Simulation summary

* hexagonal hafnium cobalt antimonide Hf₆CoSb₂ (#189): the Boltzmann equation for a metal (r2SCAN, scaled by Ziman's formula, with PBEsol's spin-orbit correction) r2SCAN Ziman electron-phonon resistivity at 77 K, SOC-corrected where applicable 11.92 μΩ·cm
* RbAu3In4 (P4/mmm): the Boltzmann equation for a metal (r2SCAN, scaled by Ziman's formula, with PBEsol's spin-orbit correction) r2SCAN Ziman electron-phonon resistivity at 77 K, SOC-corrected where applicable 5.80 μΩ·cm
* orthorhombic Ta₄SiC₂ (#63): the Boltzmann equation for a metal (r2SCAN, scaled by Ziman's formula, with PBEsol's spin-orbit correction) r2SCAN Ziman electron-phonon resistivity at 77 K, SOC-corrected where applicable 10.37 μΩ·cm
* orthorhombic hafnium zirconium antimonide HfZrSb (#62): the Boltzmann equation for a metal (r2SCAN, scaled by Ziman's formula, with PBEsol's spin-orbit correction) r2SCAN Ziman electron-phonon resistivity at 77 K, SOC-corrected where applicable 11.43 μΩ·cm
* orthorhombic lanthanum indium telluride La₂InTe (#63): the Boltzmann equation for a metal (r2SCAN, scaled by Ziman's formula, with PBEsol's spin-orbit correction) r2SCAN Ziman electron-phonon resistivity at 77 K, SOC-corrected where applicable 14.84 μΩ·cm
* cubic Zr-Tl-Sn compound Zr₁₂Tl₃Sn (#229), spin-orbit: if heavy: the Boltzmann equation for a metal (r2SCAN, scaled by Ziman's formula, with PBEsol's spin-orbit correction) r2SCAN Ziman electron-phonon resistivity at 77 K, SOC-corrected where applicable 7.46 μΩ·cm
* orthorhombic Ta-W-Ir compound Ta₆W₅Ir (#71): the Boltzmann equation for a metal (r2SCAN, scaled by Ziman's formula, with PBEsol's spin-orbit correction) r2SCAN Ziman electron-phonon resistivity at 77 K, SOC-corrected where applicable 1.42 μΩ·cm
* rhombohedral Na-Sn compound Na₅Sn₂ (#166): the Boltzmann equation for a metal (r2SCAN, scaled by Ziman's formula, with PBEsol's spin-orbit correction) r2SCAN Ziman electron-phonon resistivity at 77 K, SOC-corrected where applicable 7.47 μΩ·cm
* rhombohedral hafnium zirconium carbide Hf₃ZrC₂ (#166): the Boltzmann equation for a metal (r2SCAN, scaled by Ziman's formula, with PBEsol's spin-orbit correction) r2SCAN Ziman electron-phonon resistivity at 77 K, SOC-corrected where applicable 5.50 μΩ·cm
* rhombohedral palladium telluride Pd₂Te₃ (#166): the Boltzmann equation for a metal (r2SCAN, scaled by Ziman's formula, with PBEsol's spin-orbit correction) r2SCAN Ziman electron-phonon resistivity at 77 K, SOC-corrected where applicable 6.47 μΩ·cm
* Li5Sn2 (R-3m): the Boltzmann equation for a metal (r2SCAN, scaled by Ziman's formula, with PBEsol's spin-orbit correction) r2SCAN Ziman electron-phonon resistivity at 77 K, SOC-corrected where applicable 2.67 μΩ·cm
* Ta5Sb4 (I4/m): the Boltzmann equation for a metal (r2SCAN, scaled by Ziman's formula, with PBEsol's spin-orbit correction) r2SCAN Ziman electron-phonon resistivity at 77 K, SOC-corrected where applicable 11.49 μΩ·cm